Computed values

With r2SCAN, we obtain for a defect pair of hydrogen at an interstitial site and antisite nitrogen on the boron sublattice in hexagonal BN (at the measured lattice, charge +1) (remark: such values missed their lab check, which had only other elements) a B 1s ΔBE (initial state, defective minus perfect crystal, 6-atom average at 2.7 Å from the defect center) of 1.35 eV, an initial-state B 1s core-level binding energy shift relative to the pristine crystal for an atom 2.8 Å from the defect center of 0.85 eV and a B 1s ΔBE (initial state, defective minus perfect crystal, 2-atom average at 2.9 Å from the defect center) of 0.85 eV. Calculations on an O atom (neighbours Zn at 1.93 Å (which has 4 O), Zn at 2.01 Å (3 O), Ga at 2.02 Å (4 O), Zn at 2.02 Å (4 O); 2.64 Å from the defect) at an O vacancy (charge 0; the missing O was bonded to 2 In, 1 Ga and 1 Zn; nearest metals In at 1.7 Å, Zn at 1.9 Å, Ga at 2.1 Å, In at 2.7 Å and Zn at 3.7 Å) in amorphous indium gallium zinc oxide with an atomic ratio of In:Ga:Zn = 2:1:3 with LAK with a full core hole on r2SCAN geometries (remark: such values missed their lab check; a learned potential made the glass) yield an oxygen K-edge absorption threshold shift ΔE relative to the same atom in the absence of the defect of -0.52 eV and a ΔE_centroid (O K-edge XAS, relative to the same atom without the defect) of 0.02 eV.